[transition-state theory with Eckart tunneling on ωB97M-V//ωB97X-D3(BJ)] gas-phase ligand-exchange reaction AlF3 + SiH2Cl2 → AlClF2 + SiH2ClF (remark: not checked against measurements; overstated, as the saddle lies below the reactants): log10(k∞/k_coll) at 100 °C = -2.6, log10(k∞/k_coll) at 200 °C = -3.1, log10(k∞/k_coll) at 300 °C = -3.4, log10(k∞/k_coll) at 400 °C = -3.6
[LAK on r²SCAN geometries] amorphous indium gallium zinc oxide with an atomic ratio of In:Ga:Zn = 1:3:6, O atom (bonded to 1 Ga and 2 Zn; 2.99 Å from the defect) at an O vacancy (charge 0; the missing O was bonded to 1 Ga and 3 Zn; nearest metals Ga at 1.6 Å, Zn at 1.6 Å, Zn at 1.9 Å, Zn at 2.5 Å and Zn at 3.3 Å) (remark: such values missed their lab check; a learned potential made the glass): oxygen-17 quadrupolar coupling C_Q = 5.28 MHz
[r²SCAN ΔSCF on r²SCAN+rVV10 geometries] amorphous SiO2 with 4.1 OH per nm², C atom (in C7H6O; bonded to H and 2 C; one of 5 alike) of reacted benzaldehyde (inserted into a surface Si-O bond), coverage 0.69 per nm² (remark: not checked against measurements; one small patch, and a learned potential made the glass; the surface is metastable, as it has a lower form; other products may be lower): core-level C 1s binding-energy shift (relative to C bonded to H and 2 C in gaseous benzaldehyde, 1.39 and 1.39 Å from its heavy neighbours) = -0.59 eV, initial-state part of the C 1s shift (relative to C bonded to H and 2 C in gaseous benzaldehyde, 1.39 and 1.39 Å from its heavy neighbours) = 0.01 eV, final-state (screening) part of the C 1s shift (relative to C bonded to H and 2 C in gaseous benzaldehyde, 1.39 and 1.39 Å from its heavy neighbours) = -0.60 eV
[PW6B95-D3(BJ)//ωB97X-D3(BJ)] reactant complex of the gas-phase insertion TiCpCl3 + SiCl2 → Ti(SiCl3)CpCl2, S = 0 (remark: not checked against measurements): ΔH(298 K) relative to separated reactants = -33.0 kJ/mol
[r²SCAN ΔSCF on r²SCAN+rVV10 geometries] pristine GaAs(110), C atom (bonded to H and 2 C; one of 3 alike) of intact adsorbed pyridine, at a coverage of 0.74/nm² (remark: not checked against measurements): initial-state part of the C 1s shift (relative to C bonded to H and 2 C in gaseous pyridine, 1.39 and 1.39 Å from its heavy neighbours) = 1.48 eV
[r²SCAN+rVV10] tetragonal (P42/nmc) ZrO2 co-doped with La on 6.25% and Ce on 3.12% of the cation sites, with compensating vacancies on 1.56% of the O sites, fully relaxed, single Zr29La2CeO63 SQS: mean BEC of La = 4.27 e, mean BEC of Zr = 5.43 e, mean BEC of Ce = 5.36 e, mean BEC of O = -2.72 e
[transition-state theory on PBE0-D3(BJ) with Lindemann falloff] the gas-phase reaction Al(iPr-amd)Cl2 → Al(CH3)Cl2 + CH3CH(CH3)NC(CH3)NCHCH3, iPr-amd: N,N'-diisopropylacetamidinate (remark: the same calculation in ωB97M-V missed its lab check on main-group rates; the saddle lies below the separated products; a bond opens before this saddle, over an unknown barrier): log10 of the upper-bound first-order rate constant (s⁻¹) at 300 °C under 100 Pa of N2 = -10.3
[HSE06 on r²SCAN geometries] amorphous InGaZnO4 (cooled at 270 K/ps), O atom (bonded to 3 In and 1 Ga; 2.95 Å from the defect) at interstitial H (charge +1; as a hydroxyl; nearest metals Ga at 2.3 Å, In at 2.5 Å, Ga at 2.5 Å, Zn at 2.6 Å and Ga at 2.7 Å) (remark: such values missed their lab check; a learned potential made the glass): oxygen-17 quadrupolar coupling C_Q = -2.49 MHz
[HSE06 ΔSCF on r²SCAN+rVV10 geometries] NH2/NH-terminated β-Si3N4(0001) with 6.0 NH2 nm⁻² and 6.0 NH nm⁻², C atom (in C5MoO5; bonded to O and Mo; C-O 1.15 Å, C-Mo 2.04 Å; one of 4 alike) of the adsorbed product of the step Mo(CO)6 → Mo(CO)5* + CO, at a coverage of 0.67/nm² (remark: not checked against measurements; the product may have lower forms): core-level C 1s binding-energy shift (relative to C bonded to O and Mo in gaseous hexacarbonylmolybdenum) = -2.54 eV
[HSE06 band edges on the r²SCAN+rVV10 line-up] tetragonal (P4mm) BaTiO3(001) sandwiched between VO2-terminated SrVO3(001) electrodes under short-circuit conditions, 17 cation layers, BaO-terminated, cubic perovskite SrVO3 strained to match the film, abrupt interfaces, single domain (remark: this method missed its lab check; carriers spilled into the film in r2SCAN+rVV10, so barriers and fields reflect a pinned band edge, not the interface): electron injection barrier at the electrode from which the polarization points away = 0.87 eV, electron barrier height for polarization directed toward the interface = 0.25 eV, hole SBH at the interface on the tail side of the polarization vector = 2.45 eV, Schottky barrier for holes ΦBp (P toward the contact) = 3.07 eV
[r²SCAN+rVV10] charge-compensated Y/Ge co-doped polar orthorhombic ZrO2 (Pca2_1) with Y on 12.5% and Ge on 6.25% of cation sites and vacancies on 3.12% of O sites, fully relaxed (zero stress), one Zr26Y4Ge2O62 SQS realization, single ferroelectric domain, Voigt axes 1 ∥ long lattice vector and 3 ∥ P counted from fluorite (remark: not checked against measurements; the polar phase is strongly distorted): piezoelectric tensor component e31 = 1.39 C/m², piezoelectric tensor component e32 = -0.78 C/m², piezoelectric tensor component e15 = 0.16 C/m², piezoelectric tensor component e24 = 0.93 C/m²
[LC-ωPBE-D3(BJ)/SMD//B3LYP-D4 with no outer waters] aqueous conversion of [TiO(C2H6O7P2)(H2O)3] (distorted octahedral, singlet, ligand bound by 2 phosphoryl O, protonated at alcohol O and phosphoryl O ×2) to [Ti(C2H6O7P2)(OH)2(H2O)2] (octahedral, singlet, ligand bound by 2 phosphoryl O, protonated at alcohol O and phosphoryl O ×2), balanced by liquid water; ligand, in any protonation state: 1-hydroxyethane-1,1-diphosphonate (remark: not checked against measurements): standard free energy change ΔG° at 25 °C = 20.0 kJ/mol
[RPBE//rev-vdW-DF2] overlayer of SiH3 on Si-terminated TaSi2(10-12), supercell area of 1.53 nm² (remark: not checked against measurements; the surface itself rearranges; at best metastable in rev-vdW-DF2): E_f per adsorbate at 9.2 nm⁻² (average, referenced to SiH4(g) and H2(g)) = 0.44 eV
[ωB97M-V//r²SCAN+rVV10] HF adsorbed on the hydroxylated (-111) surface of monoclinic HfO2 carrying 2.3 terminal OH, 2.3 bridging OH and 2.3 H2O per nm², coverage 0.76 per nm², reacted: split into F (on Hf) and H (on O), 1 F-H bond opened (remark: not checked against measurements; other products may be lower): reactive chemisorption energy, gas-phase reference (negative = exothermic) = -1.74 eV
[ωB97X-D3(BJ)] activated complex through which SiH2Cl2 oxidatively adds to RhCl(PF3)2 in the gas phase to yield Rh(SiH2Cl)Cl2(PF3)2, on the singlet potential energy surface: bond-breaking Si···Cl distance = 2.20 angstrom, Mayer bond order of the breaking Si–Cl bond = 0.79, forming Rh–Si bond length = 2.60 angstrom, Mayer's bond order for the nascent rhodium-silicon bond = 0.42, forming Rh–Cl bond length = 2.37 angstrom, Mayer's bond order for the nascent rhodium-chlorine bond = 0.55
[HSE06] B4 ZnO, vacancy on the Zn sublattice, spin-3/2 defect with charge +1 in a roughly C_3v configuration: net unpaired spin on all oxygen atoms combined = 2.94 electrons, net unpaired spin on all zinc atoms combined = 0.06 electrons
[r2SCAN] amorphous indium gallium zinc oxide with an atomic ratio of In:Ga:Zn = 1:2:1, O atom (bonded to 2 In and 1 Ga; 3.17 Å from the defect) at interstitial H (charge -1; as a hydroxyl; nearest metals Ga at 2.4 Å, In at 2.5 Å, Ga at 3.0 Å, In at 3.3 Å and Ga at 3.3 Å) (remark: not checked against measurements; a learned potential made the glass; metals trap two of the electrons, and in HSE06 such forms are almost never as stable as charge +1; includes a lasting rearrangement of the glass; without the cell's charged background, about 0.2 eV higher per unit of positive charge; with the core hole its sign may differ): O 1s binding energy shift in the initial-state approximation, relative to the O mean in the pristine film = -0.22 eV, initial-state O 1s core-level shift (CLS) from the same atom's binding energy in the pristine structure = -0.20 eV
[rev-vdW-DF2] *CH3CH2C(O)CHCCHC → *CH3CHC(O)CHCCHC + *H over Ru(0001) (remark: not checked against measurements): reaction energy for separately adsorbed reactants and products = -0.27 eV
[a collision-limit estimate on r²SCAN-D4//PBE0-D3(BJ)] the gas-phase reaction SnMe3(CH2tBu) → SnMe3 + CH2tBu (remark: not checked against measurements): log10 k∞ (s⁻¹), upper bound, 200 °C = -7.8, log10 k∞ (s⁻¹), upper bound, 300 °C = -2.9, log10 k∞ (s⁻¹), upper bound, 400 °C = 0.5
[HSE06] O-site F dopant in amorphous InGaZnO (In/Ga/Zn = 2/1/2), site-averaged value (remark: a learned potential made the glass; not checked against measurements): energy change on filling the oxygen vacancy from ½F2 (charge +2 before and +1 after, Fermi level at the conduction band edge, negative if favourable) = -4.39 eV
[LAK on r²SCAN geometries] 4H-SiC (P63mc) doped with indium to 3.0×10²¹ cm⁻³ (6.25% of the carbon sites), neutral impurity under periodic boundary conditions, hexagonal-layer site surrounded by 4 Si, site-symmetry group 3m, cell held at the undoped r2SCAN lattice, without spin-orbit coupling (remark: not checked against measurements; another form is close in energy, and other methods may prefer it): computed mean energy of the minority-spin In p level in the gap (above the valence band edge) = 2.14 eV, computed bottom of the minority-spin In p level in the gap (above the valence band edge) = 1.46 eV, computed top of the minority-spin In p level in the gap (above the valence band edge) = 2.81 eV, filling of the minority-spin In p level in the gap = 77 %, share on In of the minority-spin In p level in the gap = 33 %
[r²SCAN+rVV10] initially bare Si0.5Ge0.5(100), with buckled dimers (p(2×2)), after adsorbing 8.2 Br per nm², reaction Br(g) → Br(surface), 1.23 nm² supercell (remark: this method missed its lab check on metals; a rebuilt layer, which a real surface needn't reach; one random arrangement of the alloy): average reaction energy from zero to this coverage = -3.07 eV
[optB88-vdW on rev-vdW-DF2 geometries] bare (110)-oriented molybdenum surface, ordered monolayer of the phosphonic acid C18H39O3P (R-PO(OH)2 → RPO3* + H2, R = octadecyl), areal density 3.58 nm⁻², 1-molecule supercell (remark: not checked against measurements; noisy by about 0.05 eV): bare-surface work function Φ0 = 4.85 eV
[B2GP-PLYP-D3(BJ)//ωB97X-D3(BJ)] the gas-phase dissociative electron attachment e⁻ + NiBr2 → NiBr⁻ + Br (remark: not checked against measurements; a ground state's spin is unsure; an electronic state is unsure): minimum energy thermochemically required for the reaction at 0 K = 2.01 eV
[r²SCAN+rVV10] polar orthorhombic (Pca21) HfO2 with Ce on 6.25% of the cation sites, (111) film at +1% biaxial strain, one quasi-random Hf30Ce2O64 cell: density (ρ) = 10.154 g cm⁻³, effective polar-mode frequency = 293 cm^-1
[rev-vdW-DF2//r²SCAN+rVV10] Cu (111), bare, reaction CoCp2 → Co(C5H5)* + C5H5* (CoCp2 = bis(cyclopentadienyl)cobalt) at a full inhibitor layer of acetylacetone (enol) (bound by Hacac → C5H7O2* + ½ H2; 2.7 per nm²), surface cell area 1.48 nm² (remark: not checked against measurements; a spectator ligand has slipped on or left its metal; from a constrained structure, not a true saddle; the inhibitors move aside, over an unknown barrier): ETS relative to the separated reactants = 1.33 eV, energy barrier with respect to the adsorbed state = 1.99 eV, ΔETS, inhibited minus uninhibited surface, each at its best site = 0.58 eV
[CCSD(T) with measured sublimation enthalpies and rev-vdW-DF2's formation energy of the solid] reaction 3 Mo(N(CH3)2)4(g) + 1/2 Si2Cl6(g) → Mo3Si(s) + 12 CH3NCH2(g) + 9/2 H2(g) + 3 HCl(g): heat of reaction at 298 K (ΔH) = 6.67 eV
[r²SCAN with half a core hole] amorphous indium gallium zinc oxide with an atomic ratio of In:Ga:Zn = 1:1:4, O atom (neighbours Ga at 1.83 Å (which has 4 O), Zn at 1.93 Å (4 O), In at 2.22 Å (6 O)), defect-free, melt-quenched sample 4, broadened by 1 eV, energy scale aligned to the experimental peak of ZnO (remark: such values missed their lab check; a learned potential made the glass): oxygen K-edge XAS onset (0.25 Mb cross-section threshold) = 531.76 eV, intensity-weighted mean energy of the O K-edge absorption (528–548 eV) = 538.68 eV, O K-edge XAS peak position (1st of 2 peaks) = 536.1 eV, O K-edge absorption peak energy (2nd of 2 peaks) = 538.6 eV
[r2SCAN] La on Hf's site in a stack of monoclinic HfO2(001) between Ti3AlC(001) electrodes, 8.3 Å from the electrode's outer plane at interface 2, in the monoclinic HfO2, at a site bonded to 7 O, 7.5×10¹³ per cm² (remark: one site in one model): defect charge state q at the Fermi level of the electrode = -1 e, Bader charge transfer from defect to electrode, in electrons gained by the electrode = -0.20, Bader charge on La = 2.14 e, shortest bond length of the La atom, to O = 2.24 angstrom
[r2SCAN] Al3Ti (I4/mmm), freestanding 0.69 nm (112) film, D022 structure, 3 atomic layers, 300 K, current along [11-1] (remark: not checked against measurements; magnetic here, unlike the bulk, perhaps spuriously; functionals differ widely on its moments): Sharvin conductance per unit width = 3.37 G₀/nm, Sharvin conductance per unit cross section GSh/A = 0.381 ×10¹⁵ S/m², (G_bal/A)/(G_bal/A)_bulk = 0.738, (σ/τ)/(σ/τ)_bulk at equal constant τ = 0.512, majority-spin ballistic conductance fraction G_maj/(G_maj + G_min) = 54 %
[r²SCAN-D4//ωB97X-D3(BJ)] gas-phase ion-pair formation e⁻ + Rh(acac)(CO) → Rh(CO)⁺ + acac⁻ + e⁻, acac: acetylacetonato (remark: not checked against measurements): minimum energy thermochemically required for the reaction at 0 K = 8.92 eV
[PBEsol + Boltzmann transport with a constant mean free path] LaNi5P3 (Cmcm), r2SCAN-relaxed structure, a < c < b (remark: the same calculation in r2SCAN missed its lab check): Hall carrier concentration nH at 295 K (from the magnitude of the mean RH) = 3.77 ×10²² cm⁻³, Hall mobility per nanometre of carrier mean free path (T = 295 K) = 0.935 cm²/Vs